orthorhombic LuSi (Cmcm, No. 63) was studied in HISS, where its volume per atom equals 20 A^3/atom.
tetragonal WPd2In (P4/mmm, No. 123) was studied in LDA, where its density of electronic states g(E) within roughly 0.2 eV on either side of the Fermi level equals 0.608 states/eV per atom.